Computed values

6R-lead iodide / rev-vdW-DF2 / net magnetic moment μ 0.00 μ_B/atom
Al-doped GeO2 (10^18 cm⁻³) grown at 1000 °C with an anion share of 1 / VASP (PBEsol with hybrid band edges) / EA − EV 0.313 eV
threefold-coordinated oxygen vacancy adjacent to Sn and Sr in HfO2 at Δμ(O) = −3 eV / our DFT code (r2SCAN, Freysoldt) (remark: Fermi level 2 eV below the conduction edge) / ΔEf 2.46 eV
TiN on 1.8 nm HfO2 and 0.4 nm SiO2, oxygen plane with 3 N, contact plane with 4 Ru / PBE / interfacial work of separation 5.14 J/m²